Simulation summary

Formula	Space group	Case	Functional	Lowest optical phonon at the zone centre (negative if imaginary) [cm⁻¹]
CuAl5	P-3m1	-1.5% uniaxial strain along [0001]	DFT (PBEsol)	24.18
Ge3Si	P3m1	-	MACE-MPA-0 (machine-learned potential)	60.08